DFT results

the reaction Mo(PF3)6(g) + 18 HCOOH(g) → Mo(s) + 18 CO2(g) + 6 PH3(g) + 18 HF(g) by ωB97M(2) with measured sublimation enthalpies (remark: the same calculation in ωB97M-V missed its lab check) → heat of reaction at 298 K (ΔH) 8.81 eV